We ran ωB97M-V/SMD//B3LYP-D4 on the aqueous reaction H3PO4 + [B(OH)3(OSiH3)]⁻ → [P(O)(OH)2(OB(OH)3)]⁻ + SiH3(OH) (solutes in molecular (undissociated) form, 1 M in pure water, implicit solvation only) (remark: checked against only a few measurements) and found that its ΔG_rxn at 25 °C is -42.2 kJ/mol and its electronic reaction energy is -52.0 kJ/mol. When the asymmetric 65° grain boundary (-1 1 -8)/(7 1 2) in C11b MoSi2 is calculated with RPBE (remark: not checked against measurements), the grain boundary energy is 2.04 J m-2. We ran ωB97M-V//ωB97X-D3(BJ) on gaseous GeF2I2 (name: difluorodiiodogermane) and found that its contribution of iodine 5p atomic orbitals to the molecular orbital holding the excess electron in the relaxed anion is 56 %, its contribution of germanium 4s atomic orbitals to the molecular orbital holding the excess electron in the relaxed anion is 27 %, its contribution of germanium 4p atomic orbitals to the molecular orbital holding the excess electron in the relaxed anion is 8 %, its contribution of fluorine 2p atomic orbitals to the molecular orbital holding the excess electron in the relaxed anion is 6 % and its rms radius of the anion orbital holding the extra electron after geometry relaxation is 2.7 Å. We ran r2SCAN meta-GGA on an O atom (bonded to 1 In, 1 Ga and 1 Zn; 3.29 Å from the defect) at an O vacancy holding two H (charge +2; as one H on metal and a hydroxyl; the missing O was bonded to 1 In, 1 Ga and 1 Zn; nearest metals In at 2.0 Å, Ga at 2.0 Å, Zn at 2.5 Å, Zn at 2.9 Å and Ga at 2.9 Å) in amorphous InGaZnO4 (cooled at 3 K/ps) (remark: not checked against measurements; a learned potential made the glass; without the cell's charged background, about 0.2 eV higher per unit of positive charge; with the core hole its sign may differ) and found that its initial-state chemical shift of the O 1s binding energy from its mean in the defect-free film is 0.15 eV and its initial-state O 1s core-level binding energy shift relative to the same atom in the defect-free structure is 0.15 eV. We ran ωB97M-V//ωB97X-D3(BJ) on the gas-phase unimolecular decomposition of the WO2(NH2) cation to the WO2 cation and neutral NH2 (remark: not checked against measurements) and found that its dissociation energy at 0 K is 4.75 eV. When NH2N adsorbed on N/Ti-terminated TiN(100) is calculated with r2SCAN+rVV10//rev-vdW-DF2 (remark: the same calculation in rev-vdW-DF2 missed its lab check), the formation energy relative to NH3(g) and H2(g) is 1.88 eV. We ran PBE0-D3(BJ)//ωB97X-D3(BJ) on the gas-phase silylation Ru(C2H5)Cp(CO)2 + Si2H6 → Ru(SiH3)Cp(CO)2 + SiH3CH2CH3 (remark: not checked against measurements) and found that its reaction enthalpy ΔHr (298 K) is -116.8 kJ/mol. We ran r2SCAN meta-GGA on the polar Pca2₁ phase of HfO2 with 12.5 cat.% Y and F on 6.25% of anion sites (fully relaxed at zero stress, one Hf28Y4O60F4 special quasirandom structure, uniform switching path that exchanges the polar and spacer layers) (remark: the same calculation in r2SCAN+rVV10 missed its lab check; another path to the same state is lower; real films switch at far lower fields) and found that its homogeneous-switching coercive field from the path's steepest slope, forward is 17.0 MV/cm and its intrinsic Ec from the steepest slope of the path (backward) is 13.6 MV/cm.